Formula	Space group	Case	Theory	Result
AgCd2InSe4	I-42m	-	r2SCAN+rVV10	rms displacement at 298 K (Ag, c) 0.195 Å; rms displacement at 298 K (Ag, perpendicular to c) 0.192 Å; rms displacement at 298 K (Cd, c) 0.156 Å; rms displacement at 298 K (Cd, perpendicular to c) 0.153 Å; rms displacement at 298 K (In, c) 0.126 Å; rms displacement at 298 K (In, perpendicular to c) 0.134 Å
hexagonal Sr2CuZn2P3	P63/mmc	temperature: 300 K	DFT (r2SCAN)	median free path (heat carriers) 40 nm; median speed (heat carriers) 2.7 km/s; median lifetime (heat carriers) 14 ps
MgSO4·5H2O	P-1	electrons	r2SCAN+SOC	Seebeck coefficient at 300 K (doping 1e+18 per cm³) -408 μV/K; Seebeck coefficient at 300 K (doping 1e+19 per cm³) -217 μV/K; Seebeck coefficient at 300 K (doping 1e+20 per cm³) -71 μV/K
HfZrC2	R-3m	-	DFT (r2SCAN)	calculated band gap 0.00 eV